{"compound": "H/Si(110) (H-capped everywhere but the reacting site)", "system": "band of the rock of CH3 bonded to Si (mixed with the wag of SiH2 bonded to C and Ge; 2 modes per cell) at the reacting site after the step SiH3CH3(g) → SiH2CH3* + H* (at two bonded surface atoms (bare Ge and bare Ge)), supercell cross-section 1.3 nm²", "method": "r2SCAN+rVV10", "remark": "the product may have lower forms", "harmonic wavenumber of the band's lowest mode [cm-1]": 868, "harmonic wavenumber of the band's highest mode [cm-1]": 890, "harmonic wavenumber (as seen by a field normal to the surface) [cm-1]": 868, "harmonic wavenumber (as seen by a field parallel to the surface) [cm-1]": 876}
{"compound": "hydroxyl-covered monoclinic ZrO₂(001) with 7.5 bridged OH groups per nm²", "system": "band of the antisymmetric C-H stretch of CH3 bonded to Si (6 modes per cell) at the reacting site after the step O-H* + SiMe3(NMe2) → O-SiMe3* + HNMe2, supercell cross-section 1.1 nm²", "method": "r2SCAN+rVV10", "remark": "such values missed their lab check in r2SCAN+rVV10; the product may have lower forms", "harmonic wavenumber of the band's lowest mode [cm-1]": 3079, "harmonic wavenumber of the band's highest mode [cm-1]": 3094, "harmonic wavenumber (as seen by a field normal to the surface) [cm-1]": 3086, "harmonic wavenumber (as seen by a field parallel to the surface) [cm-1]": 3091}
{"compound": "(101) surface of α-cristobalite SiO₂ with 4.9 Q³ silanols/nm²", "system": "band of the bend of OH bonded to Hf and Si (mixed with the Si-O stretch of OH bonded to Si; bend of OH bonded to Si; the higher in wavenumber of 2 such; 2 modes per cell) at the reacting site before the step Hf-O-H* + ZnEt2 → Hf-O-ZnEt* + C2H6 (earlier: HfCl4 binds at O-H and loses Cl as HCl, then H2O replaces the grafted group's Cl with OH, releasing HCl (three times)), supercell cross-section 1.6 nm²", "method": "r2SCAN+rVV10", "remark": "such values missed their lab check in r2SCAN+rVV10", "harmonic wavenumber of the band's lowest mode [cm-1]": 996, "harmonic wavenumber of the band's highest mode [cm-1]": 1015, "harmonic wavenumber (as seen by a field normal to the surface) [cm-1]": 996, "harmonic wavenumber (as seen by a field parallel to the surface) [cm-1]": 1005}
{"compound": "hydroxylated α-Al₂O₃(0001) slab bearing 15.3 bridging OH per square nanometer of surface", "system": "band of the bend of OH bonded to two Al (mixed with the rock of CH3 bonded to Si; the lower in wavenumber of 2 such; 6 modes per cell) at the reacting site before the step O-SiMe3* + TiCl4 → O-TiCl3* + SiMe3Cl (earlier: SiMe3(NMe2) binds at O-H and loses NMe2 as HNMe2), supercell cross-section 1.4 nm²", "method": "r2SCAN+rVV10", "remark": "such values missed their lab check in r2SCAN+rVV10", "harmonic wavenumber of the band's lowest mode [cm-1]": 822, "harmonic wavenumber of the band's highest mode [cm-1]": 912, "harmonic wavenumber (as seen by a field normal to the surface) [cm-1]": 887, "harmonic wavenumber (as seen by a field parallel to the surface) [cm-1]": 869}
{"compound": "hydrogen-terminated germanium (100)-(2×1) with one hydrogen atom at each end of every dimer", "system": "band of the antisymmetric deformation of CH3 bonded to N (mixed with the antisymmetric deformation of CH3 bonded to C; 2 modes per cell) at the reacting site after the step Ge-H* + Hf(NEtMe)4 → Ge-NEtMe* + HfH(NEtMe)3, supercell cross-section 1.3 nm²", "method": "r2SCAN+rVV10", "remark": "the product may have lower forms", "harmonic wavenumber of the band's lowest mode [cm-1]": 1465, "harmonic wavenumber of the band's highest mode [cm-1]": 1495}
{"compound": "GaAs(110) passivated with one OH group on every outermost Ga and one H atom on every outermost As", "system": "band of the symmetric C-H stretch of CH3 bonded to Si (3 modes per cell) at the reacting site after the step O-H* + SiMe3(NMe2) → O-SiMe3* + HNMe2, supercell cross-section 1.4 nm²", "method": "r2SCAN+rVV10", "remark": "the product may have lower forms", "harmonic wavenumber of the band's lowest mode [cm-1]": 2989, "harmonic wavenumber of the band's highest mode [cm-1]": 3005}
{"compound": "(1̄11) facet of monoclinic HfO₂ hydroxylated to 2.3 terminal and 2.3 bridging OH sites per nm²", "system": "band of the bend of CH bonded to two C and Hf (mixed with the C-C stretch of CH bonded to two C and Hf; the 3rd highest in wavenumber of 6 such; 4 modes per cell) at the reacting site after the step O-H* + HfCp2Cl2 → O-Hf(C5H5)2Cl* + HCl, supercell cross-section 1.3 nm²", "method": "r2SCAN+rVV10", "remark": "such values missed their lab check in r2SCAN+rVV10; the product may have lower forms", "harmonic wavenumber of the band's lowest mode [cm-1]": 1082, "harmonic wavenumber of the band's highest mode [cm-1]": 1106}
{"compound": "Ru(0001) with no preadsorbed species", "system": "band of the symmetric C-H stretch of CH3 bonded to C (2 modes per cell) at the reacting site after the step SiH3(NiPr2) → SiH3* + NiPr2*, supercell cross-section 1.0 nm²", "method": "r2SCAN+rVV10", "remark": "such values missed their lab check in r2SCAN+rVV10; the product may have lower forms", "harmonic wavenumber of the band's lowest mode [cm-1]": 3023, "harmonic wavenumber of the band's highest mode [cm-1]": 3028}
{"compound": "bare Al(111)", "system": "band of the symmetric C-H stretch of CH3 bonded to Si (2 modes per cell) at the reacting site after the step SiMe3* → SiMe2* + Me* (earlier: SiMe3(NMe2) dissociates at its bond to NMe2), 1.1 nm² cell", "method": "r2SCAN+rVV10", "remark": "such values missed their lab check in r2SCAN+rVV10; the product may have lower forms", "harmonic wavenumber of the band's lowest mode [cm-1]": 2986, "harmonic wavenumber of the band's highest mode [cm-1]": 2990}
{"compound": "Mo(110), with half a layer of O in threefold hollows (2×1)", "system": "band of the antisymmetric C-H stretch of CH3 bonded to N (3 modes per cell) at the reacting site after the step SiMe3(NMe2) → SiMe3* + NMe2*, 1.1 nm² cell", "method": "r2SCAN+rVV10", "remark": "such values missed their lab check in r2SCAN+rVV10; the product may have lower forms", "harmonic wavenumber of the band's lowest mode [cm-1]": 3051, "harmonic wavenumber of the band's highest mode [cm-1]": 3066}
{"compound": "H-terminated Si₀.₅Ge₀.₅(100)-(2×1) (one H per dimer atom)", "system": "band of the antisymmetric C-H stretch of CH3 bonded to N (the lower in wavenumber of 2 such; 5 modes per cell) at the reacting site after the step Si-H* + Hf(NEtMe)4 → Si-Hf(NEtMe)3* + HNEtMe, supercell cross-section 1.2 nm²", "method": "r2SCAN+rVV10", "remark": "one random arrangement of the alloy; the product may have lower forms", "harmonic wavenumber of the band's lowest mode [cm-1]": 2974, "harmonic wavenumber of the band's highest mode [cm-1]": 3019, "harmonic wavenumber (as seen by a field normal to the surface) [cm-1]": 2995, "harmonic wavenumber (as seen by a field parallel to the surface) [cm-1]": 2986}
{"compound": "a-InGaZnO₄ with 6.9 surface OH sites per nm²", "system": "band of the antisymmetric deformation of CH3 bonded to C (6 modes per cell) at the reacting site before the step O-SiH2(NHtBu)* + H2O → O-SiH2(OH)* + tBuNH2 (earlier: SiH2(NHtBu)2 binds at O-H and loses NHtBu as tBuNH2), supercell cross-section 1.2 nm²", "method": "r2SCAN+rVV10", "remark": "such values missed their lab check in r2SCAN+rVV10; one small patch, and a learned potential made the glass", "harmonic wavenumber of the band's lowest mode [cm-1]": 1461, "harmonic wavenumber of the band's highest mode [cm-1]": 1505, "harmonic wavenumber (as seen by a field normal to the surface) [cm-1]": 1499, "harmonic wavenumber (as seen by a field parallel to the surface) [cm-1]": 1485}
{"compound": "bare W(110)", "system": "band of the symmetric C-H stretch of CH2 bonded to C and Ru (2 modes per cell) at the reacting site after the step Ru(dmbd)(CO)3 → Ru(dmbd)(CO)2* + CO* (dmbd = 2,3-dimethylbutadiene), 1.1 nm² cell", "method": "r2SCAN+rVV10", "remark": "such values missed their lab check in r2SCAN+rVV10; the product may have lower forms", "harmonic wavenumber of the band's lowest mode [cm-1]": 3114, "harmonic wavenumber of the band's highest mode [cm-1]": 3119}
{"compound": "hexagonal La₂O₃(0001) hydroxylated to 10.0 OH groups per nm²", "system": "band of the rock of CH3 bonded to Si (mixed with the antisymmetric Si-C stretch of CH3 bonded to Si; the lower in wavenumber of 2 such; 2 modes per cell) at the reacting site after the step O-H* + SiMe3(NMe2) → O-SiMe3* + HNMe2, supercell cross-section 1.2 nm²", "method": "r2SCAN+rVV10", "remark": "such values missed their lab check in r2SCAN+rVV10; one of several forms of this termination; the product may have lower forms", "harmonic wavenumber of the band's lowest mode [cm-1]": 740, "harmonic wavenumber of the band's highest mode [cm-1]": 750}
{"compound": "Rh(111) with no preadsorbed species", "system": "band of the in-plane vibration of H bonded to three Rh (the higher in wavenumber of 2 such; 2 modes per cell) at the reacting site after the step H2 → H* + H* (H2 dissociates at a bond to H), supercell cross-section 1.0 nm²", "method": "r2SCAN+rVV10", "remark": "such values missed their lab check in r2SCAN+rVV10; the product may have lower forms", "harmonic wavenumber of the band's lowest mode [cm-1]": 820, "harmonic wavenumber of the band's highest mode [cm-1]": 829}
{"compound": "θ-TaN(0001), with a full layer of NH in the places of the next N", "system": "band of the symmetric Ta-N stretch of NH bonded to three Ta (mixed with the skeletal bend at NH bonded to three Ta; 11 modes per cell), 0.9 nm² cell", "method": "r2SCAN+rVV10", "remark": "such values missed their lab check in r2SCAN+rVV10; an idealized termination", "harmonic wavenumber of the band's lowest mode [cm-1]": 591, "harmonic wavenumber of the band's highest mode [cm-1]": 600}